First-principles data

## orthorhombic Fe1 Mn3 (space group Immm)
r2SCAN+rVV10 results
magnetization allowing for noncollinear spins: 0.00 T